Computed values

Compound; Symmetry; System; Functional; Remark; Result
rocksalt RbBr; -; vacancy-mediated Rb self-diffusion, 1- charge state; HSE06; -; E_mig for a single NN jump of 4.90 Å 0.61 eV
Ti2GeSi3; C2221; Si migration by the interstitial mechanism, path: the easiest; r2SCAN on a learned potential's paths; -; migration energy barrier 0.06 eV
monoclinic HfO2; -; Ta_i migration, 2+ charge state, unpaired electrons: 1; HSE06; this method missed its lab check; E_mig for diffusion along [1 0 1] 2.71 eV
rutile TiO2; -; Br_i migration, 1+ charge state; HSE06; this method missed its lab check; migration barrier in all three dimensions 1.01 eV
zincblende GaAs; -; Cl_i migration, 1- charge state; HSE06; -; energy barrier for three-dimensional migration 0.89 eV
tetragonal SrTiO3; -; Sn_i migration, 4+ charge state; r²SCAN; -; energy barrier for three-dimensional migration 2.06 eV
MgO; Fm-3m; S migration by the vacancy mechanism, rock-salt, on O's site, paired with a vacancy of O, charge 0; HSE06; -; "energy barrier for three-dimensional migration 4.93 eV; peak energy of the highest guest-atom jump 4.93 eV"
orthorhombic YF3; -; Zn_i migration, neutral charge state; HSE06; this method missed its lab check; E_mig for diffusion along [0 1 0] 0.41 eV
zincblende GaP; -; K_i migration, 1+ charge state; HSE06; -; migration barrier in all three dimensions 1.20 eV
ilmenite-type MnGeO3; R-3; O migration by the vacancy mechanism, charge: -2, path: the easiest; r2SCAN+U on a learned potential's paths; -; migration energy barrier 0.75 eV
NaLiCdBr4; Imma; vacancy-mediated Li self-diffusion, ion charge: 1, path: the easiest; HSE06 on a learned potential's paths; -; migration energy barrier 0.17 eV
HfSiO4; I41/amd; Al migration by the interstitial mechanism, zircon-type, charge +3; HSE06; -; migration barrier height along [0 0 1] 0.56 eV